Pr2MgNiO6 [P21/c], element: Ni
functional: r²SCAN, harmonic
root-mean-square displacement of Ni along one axis at 298 K by r2SCAN: 0.05 Å